Simulation summary

r2SCAN run on BaCuS2 in P4/nmm, tetragonal finished: unscreened Drude plasma energy = 3.36 eV, lowest bare plasma energy over all polarisations = 1.37 eV, lowest-energy plasmon = 12.69 eV, solar absorptance of an opaque sample = 70 %, VLT (10 nm film) = 87 %, bandwidth of hyperbolic dispersion = 0.14 eV
r2SCAN run on Nb2Mn3Rh in P63/mmc, hexagonal finished: d ln M/d ln V = 1.38, bulk modulus = 149 GPa
r2SCAN run on TiOF2 in P4/mmm, tetragonal finished: main component Vzz of the EFG tensor at Ti = -15.9 ×10²¹ V/m², quadrupole asymmetry parameter for titanium = 0.00, magnitude of CQ(Ti) = 95.0 MHz, highest-frequency Ti NQR line = 20.3 MHz, main component Vzz of the EFG tensor at O = -0.75 ×10²¹ V/m², quadrupole asymmetry parameter for oxygen = 0.00
r2SCAN run on ordered Hf0.25Ti0.75Si in Pm, monoclinic (remark: metallic, and in good metals electrons carry most of the heat) finished: bulk modulus divided by modulus of rigidity = 1.50, compressional wave velocity = 7.06 km s⁻¹, shear wave velocity = 4.20 km s⁻¹, average speed of sound = 4.65 km s⁻¹, θ_Debye = 557 K, minimum lattice thermal conductivity κ_min = 1.4 W/m-K
r2SCAN run on Ga2AlCrS6 in C2/c, monoclinic finished: electron DOS mass mde = 4.3 m_0, effective density of states in the conduction band at room temperature = 2.2e+20 cm^-3, energy difference from the first conduction band to the next with the same spin = 0.00 eV, mh* = 1.3 m_0, density of states effective mass of holes = 3.1 m_0, effective density of states in the valence band at room temperature = 1.4e+20 cm^-3
r²SCAN+rVV10 run on Na3MnSn3Se8 in R-3m, rhombohedral finished: main component Vzz of the EFG tensor at Na = -0.38 ×10²¹ V/m², quadrupole asymmetry parameter for sodium = 0.30, magnitude of CQ(Na) = 0.947 MHz, highest-frequency Na NQR line = 0.480 MHz, main component Vzz of the EFG tensor at Mn = -0.48 ×10²¹ V/m², quadrupole asymmetry parameter for manganese = 0.41
r2SCAN run on Cs3KAg2F9 in P-3m1 finished: effective mass of electrons = 5.70 m_0
r²SCAN+rVV10 run on Cs8H3Br4Cl in R-3m finished: cesium 5p occupation number per atom = 6.0, centre of gravity of the occupied Cs 5p states with respect to the top of the valence band = -8.00 eV, hydrogen 1s occupation number per atom = 1.6, centre of gravity of the occupied H 1s states with respect to the top of the valence band = -0.08 eV, bromine 4p occupation number per atom = 5.8, centre of gravity of the occupied Br 4p states with respect to the top of the valence band = -2.00 eV
r²SCAN+U+rVV10 run on Ag6NiBr12 in R-3, rhombohedral finished: modulus of rigidity = 10.3 GPa, elastic modulus = 28.4 GPa, negative ratio of transverse to axial strain = 0.37, ρ = 5.57 g/cm3, bulk modulus = 35.6 GPa, universal anisotropy = 0.46
r2SCAN run on HfTa3B4 in Pmm2, orthorhombic finished: mean Bader charge on hafnium atoms = 1.49 e, mean Bader charge on tantalum atoms = 1.06 e, mean Bader charge on boron atoms = -1.17 e
r2SCAN run on Li4GeSe4 in Cmcm finished: E_f = -1.1 eV/atom
r2SCAN run on LaScIr2Al in I-4m2, tetragonal finished: unscreened Drude plasma energy = 3.74 eV, lowest bare plasma energy over all polarisations = 3.59 eV, lowest-energy plasmon = 13.78 eV, solar absorptance of an opaque sample = 44 %, VLT (10 nm film) = 23 %, bandwidth of hyperbolic dispersion = 0.00 eV
r²SCAN+U run on MgMnF4 in Cm finished: volume = 11 Å³ per atom
r²SCAN+rVV10 shifted to the HSE06 gap run on VC10N2H8F3 in I222, orthorhombic finished: n∞ = 1.80, electronic dielectric constant = 3.24, optical constant n at 589 nm = 1.88, birefringence Δn at long wavelengths = 0.485, optical birefringence at 589 nm = 0.621, E_onset (direct absorption, α = 1/μm) = 2.82 eV
r2SCAN run on Sc3IrIn3Si2 in P-62m, hexagonal finished: Im ε_inter at ħω = 3 eV = 20, Im ε_inter at ħω = 5 eV = 10
r2SCAN run on K2BaCd2O4 in C2/m finished: electron DOS mass mde = 0.52 m_0, effective density of states in the conduction band at room temperature = 9.5e+18 cm^-3, energy offset of the second conduction band from the first = 2.49 eV, mh* = 4.3 m_0, density of states effective mass of holes = 8.2 m_0, effective density of states in the valence band at room temperature = 5.9e+20 cm^-3
HSE06 run on Na2MnUSe4 in P2/m, monoclinic finished: calculated smallest direct gap = 2.15 eV
r²SCAN+rVV10 run on EuMn2Sb2 in P-3m1, trigonal, 151Eu Mössbauer spectrum finished: Eu IS vs. EuF3 = -11.0 mm/s, quadrupole coupling eQV_zz at the Eu site = -0.64 mm/s, main component Vzz of the EFG tensor at Eu = -0.51 ×10²¹ V/m², quadrupole asymmetry parameter for europium = 0.00
r2SCAN run on NbRu6Al5 in Immm, orthorhombic finished: elastic tensor component C11 = 387 GPa, elastic tensor component C12 = 158 GPa, elastic tensor component C13 = 137 GPa, elastic tensor component C22 = 377 GPa, elastic tensor component C23 = 158 GPa, elastic tensor component C33 = 390 GPa
r2SCAN run on Hf5FeSb2 in I4/mcm, tetragonal finished: resistivity–mean free path product along the worst axis = 31.8 ×10⁻¹⁶ Ω m², degree of spin polarization of the current = -18 %
r2SCAN run on PdPtGe2 in P21/m, monoclinic finished: germanium 4p occupation number per atom = 2.6, centre of gravity of the occupied Ge 4p states with respect to the Fermi energy = -4.32 eV
r²SCAN+rVV10 run on CsYTiSe4 in P21/m, monoclinic finished: effective mass of electrons = 2.40 m_0
r2SCAN run on V12Ga3P in Pmmm, orthorhombic finished: DOS(EF) = 1.07 per eV per atom
r²SCAN+rVV10 run on CsLiSr2I6 in R3 finished: E_f = -1.7 eV/atom